{"formula": "osmium tetraboride", "sg": "P4_2/nmc", "xc": "r2SCAN meta-GGA", "formation enthalpy [eV atom⁻¹]": -0.04}
{"formula": "N10 Si2 V7", "sg": "P6_3/mmc", "xc": "r2SCAN meta-GGA", "formation enthalpy [eV atom⁻¹]": -1.25}
{"formula": "Cs2 O11 P4", "sg": "P2_12_12", "xc": "HSEsol", "formation enthalpy [eV atom⁻¹]": -2.31}
{"formula": "O5 Si2 Zn1", "sg": "Pnnm", "xc": "r2SCAN meta-GGA", "formation enthalpy [eV atom⁻¹]": -2.43}
{"formula": "rock-salt SnP", "sg": "Fm-3m", "xc": "r2SCAN meta-GGA", "formation enthalpy [eV atom⁻¹]": 0.00}
{"formula": "C2 Re1 Ti1", "sg": "P6_3/mmc", "xc": "r2SCAN meta-GGA", "formation enthalpy [eV atom⁻¹]": -0.32}
{"formula": "F4 In1 Tb1", "sg": "P3m1", "xc": "r2SCAN meta-GGA", "formation enthalpy [eV atom⁻¹]": -3.52}
{"formula": "Hf1 O4 V1", "sg": "C2/m", "xc": "r2SCAN+U", "formation enthalpy [eV atom⁻¹]": -3.13}